Computed values

Formula	Case	Functional	Remark	Result
LaF3(0001)	ligand transfer F* + SiFCl3 → Cl* + SiF2Cl2, which hands Cl to a top La atom (originally bonded to 9 F), 1.33 nm² cell	rev-vdW-DF2//r²SCAN+rVV10	r2SCAN+rVV10 missed its lab check on barriers; a lower path may exist; a more strongly bound state lies off this path; other bonds change too	overall barrier (largest rise from any state to a later one, desorption included) 0.39 eV
nitrogen diffusion from below toward the Rh(100) surface	N overlayer of areal density 10.4 nm⁻² (6 atoms per cell), most weakly held atom rising from its optimal site 2.15 to 4.3 Å beneath the surface to its optimal site no more than 2.15 Å beneath it, remainder left adsorbed	r²SCAN+rVV10 on rescaled rev-vdW-DF2 geometries	not checked against measurements; a whole plane shifted sideways, so it may depend on the slab's size	overall barrier (without zero-point energy) 0.71 eV
ScF3(100) surface at its five-coordinated site	ligand transfer F* + HI → I* + HF, which hands I to a top Sc atom (originally bonded to 5 F), lateral cell area of 1.62 nm²	rev-vdW-DF2//r²SCAN+rVV10	r2SCAN+rVV10 missed its lab check on barriers; a barrierless path may exist; a higher saddle may lie on the way; a more strongly bound state lies off this path; the saddle covers only a later part of the step; the saddle may be that of another motion	overall barrier (largest rise from any state to a later one, desorption included) 0.81 eV
hydroxylated monoclinic HfO2 (001) with a bridging OH density of 7.6 nm⁻²	reaction O-H* + O-SiH(NMe2)2* → (O)2SiH(NMe2)* + HNMe2 (later ligand exchange; following O-H* + SiH(NMe2)3 → O-SiH(NMe2)2* + HNMe2; the grafted Si is bonded to one O of the surface), periodic cell with a 1.06 nm² cross section	rev-vdW-DF2//r²SCAN+rVV10	r2SCAN+rVV10 missed its lab check on barriers; a higher saddle may lie on the way; a lower path may exist; the path ends above the lowest product, and the step's own rise may be far lower	overall barrier (largest rise from any state to a later one, desorption included) 0.92 eV